Calculated properties

a slab model of the orthorhombic Pca21 HfO<sub>2</sub> (001) surface (free-standing, 6 cation layers) (polar axis c, at -1.5% biaxial strain, with 1 × (OH⁻ added on the positive face and H⁺ added on the negative face) per 25 Å² cell) was studied in r2SCAN+rVV10 (remark: not checked against measurements; sensitive to the arrangement of H; the k-mesh can miss a band edge), where its electron affinity (from the bulk band edge, polarization's positive face) equals 1.89 eV and its electron affinity (from the bulk band edge, polarization's negative face) equals 2.22 eV.
a free-standing (001) film of 5 cation layers cut from tetragonal (P42/nmc) Hf0.5Zr0.5O2 (indexed on a 3.6 × 3.6 × 5.2 Å cell, Hf and Zr in alternate planes, bare) was studied in one-shot HSE06 on r2SCAN+rVV10 orbitals and geometries (remark: not checked against measurements; the k-mesh can miss a band edge), where its electron affinity (from the bulk band edge, mean of both faces) equals 2.87 eV.